Compound & Symmetry & System & Theory & Remark & Result \\
\hline
CsAuCdTe2 & Cmme & - & r2SCAN meta-GGA & without LO-TO splitting & maximum zone-center phonon frequency (no LO-TO splitting) 191 cm-1 \\
TiCu2Al3 & Pm & - & r2SCAN+SOC & - & calculated energy gap 0.00 eV \\
SrCd2F6 & P-31m & - & DFT (PBEsol) & - & direction-averaged optical dielectric constant 2.368; polarization-averaged long-wavelength refractive index 1.539; signed birefringence (nε − nω) -0.057 \\
BaCu2GeSe4 & I222 & +1.5% equibiaxial strain in (001) & PET-MAD-S 1.6+D3(BJ) (machine-learned potential) & without LO-TO splitting & maximum zone-center phonon frequency (no LO-TO splitting) 268 cm-1 \\
Ba2SrMg & Cmmm & - & DFT (PBEsol) & - & calculated energy gap 0.00 eV \\
IrPd7 & Fm-3m & - & r2SCAN meta-GGA & - & ρ 13.18 g/cm³; nearest-neighbor distance averaged over all atoms 2.753 Å; cell parameter a 7.787 Å; mean distance between the palladium site and the 12 closest atoms 2.753 Å \\
Ba2NiCu & R3m & - & SevenNet-0 (machine-learned potential) & - & atomic volume 34.7 Å³/atom \\
TiRh4 & I4/m & - & DFT (PBEsol) & - & ΔEf -0.45 eV per atom \\
BaPdO3 & P6_3mc & - & TASK & - & me* 1.95 m_e \\
HfNbW2C4 & Pmm2 & - & PET-OMAD-S (machine-learned potential) & without LO-TO splitting & maximum zone-center phonon frequency (no LO-TO splitting) 690 cm-1 \\
Ga2Te3 & R-3m & - & r2SCAN-L & - & N(E) within ~0.2 eV of EF 0.363 states/eV per atom \\
InAl2P3 & I-4m2 & +1% uniaxial deformation along [001] & PET-OMat-S (machine-learned potential) & - & E_strain 0.497 meV per atom; uniaxial stress (tension positive) 0.733 GPa \\